Calculated properties

Compound; Space group; Case; Functional; Valence band maximum below the vacuum level [eV]
hexagonal diamond silicon; -; (11-20) surface plane, H-capped slab of thickness 9.6 Å; PW91; 4.8
2H-silicon carbide; #186; (11-20) surface plane, H-capped slab of thickness 6.2 Å; HSE06@PBE; 5.9
GeSi2; #12; (1 0 0) surface plane, H-capped slab of thickness 5.9 Å; HSE06@PBE; 5.2
trirutile magnesium tantalate; -; (0 0 1) surface plane, 18.4-Å-thick slab; r2SCAN; 7.8
boron nitride; -; neutral missing N atom (v_N) in a sheet, in-plane strain ε_xx = ε_yy = +1.6%, 32 atoms per cell; PBEsol; 3.1
calcium fluoride; -; (010)-oriented film, film thickness ~7 Å; PBEsol; 7.9
AlGaInBSb4; #8; (0 1 0) surface plane, 6.4-Å-thick slab; r2SCAN; 5.0
MnCuKS2; #119; (1 0 0) surface plane, 3.9-Å-thick slab; PBEsol; 3.2
SrCaF4; #166; (11-20) surface plane, 4.0-Å-thick slab; PBE+D3(BJ); 6.8
GeSi2N4; P21/m; (010) surface, 4.5 Å film; HSE06@PBE; 6.8
GaAl2Li3O6; #12; (0 1 0) surface plane, 8.5-Å-thick slab; HSE06@PBE; 7.4
Ga8Se7S; Cm; sheet, 1 layer; LDA; 6.1